Computed values

Crystal; Space group; System; Functional; Remark; Result
germanium-I; -; P-N pair (P(Ge)–N(Ge)), lowest-energy configuration for each charge state; DD-r²SCAN; -; "defect relaxation volume for q = 0 -22.5 Å^3; slope of the defect formation energy versus biaxial strain in the (001) plane (tensile positive) for charge state 0 135 meV/%; lowest slope of formation energy vs. tensile strain among defect orientations, uniaxial stress along [110], charge 0 -12 meV/%; highest slope of formation energy vs. tensile strain among defect orientations, uniaxial stress along [110], charge 0 143 meV/%"
w-aluminium nitride; -; interstitial O, lowest-energy configuration for each charge state; r2SCAN; not checked against measurements; "ΔV_rel (q = -2, EF = EV) 10.9 Å^3; relaxation volume of the defect with charge -2, electron chemical potential at the CBM -2.6 Å^3; sensitivity of the defect formation energy to biaxial tensile strain in the (001) plane, charge state -2, electron chemical potential at the VBM -395 meV/%; rate of change of formation energy with axial tensile strain, stress applied along [100] only, charge -2, electron chemical potential at the valence band maximum -141 meV/%"
BN; F-43m; O on N's site next to a vacancy of B, in its lowest form at each charge; r2SCAN; not checked against measurements; "ΔV_rel (q = -2, EF = EV) 2.0 Å^3; relaxation volume of the defect with charge -2, electron chemical potential at the CBM 0.9 Å^3; sensitivity of the defect formation energy to biaxial tensile strain in the (001) plane, charge state -2, electron chemical potential at the VBM -77 meV/%; lowest slope of formation energy vs. tensile strain among defect orientations, uniaxial stress along [110], charge -2, Fermi level at the valence band maximum -45 meV/%; maximum strain derivative of the defect formation energy over orientations, uniaxial tension along [110], charge state -2, Fermi level at the VBM -32 meV/%"
fcc copper; -; substitutional Zr; PBEsol; this method missed its lab check; "relaxation volume 11.2 Å^3; dE_f/dε for biaxial strain in the (111) plane, tension positive -150 meV/%; strain derivative of the defect formation energy under uniaxial tension along [100] -20 meV/%"
cubic Rh (elemental rhodium); Fm-3m; Si-vacancy complex (Va(Rh)–Si(Rh)), at the global minimum of its migration energy profile; RPBE; the same calculation in PBEsol missed its lab check; relaxation volume -6.7 Å^3
4H-carborundum; P63mc; interstitial O, lowest-energy configuration for each charge state; HSE06; not checked against measurements; "defect relaxation volume for q = 0 9.8 Å^3; slope of the defect formation energy versus biaxial strain in the (001) plane (tensile positive) for charge state 0 -48 meV/%; lowest slope of formation energy vs. tensile strain among defect orientations, uniaxial stress along [100], charge 0 -34 meV/%; highest slope of formation energy vs. tensile strain among defect orientations, uniaxial stress along [100], charge 0 11 meV/%"
HfO2; Pca21; F on O's site next to Si on Hf's site, in its lowest form at each charge; HSE06; not checked against measurements; "ΔV_rel (q = -1, EF = EV) 9.4 Å^3; relaxation volume of the defect with charge -1, electron chemical potential at the CBM 8.0 Å^3; sensitivity of the defect formation energy to biaxial tensile strain in the (001) plane, charge state -1, electron chemical potential at the VBM -158 meV/%; rate of change of formation energy with axial tensile strain, stress applied along [100] only, charge -1, electron chemical potential at the valence band maximum -33 meV/%"
cubic tantalum(IV) carbide; -; substitutional Y impurity at the Ta site; PBEsol; not checked against measurements; "relaxation volume 6.3 Å^3; dE_f/dε for biaxial strain in the (001) plane, tension positive -225 meV/%; strain derivative of the defect formation energy under uniaxial tension along [100] -97 meV/%"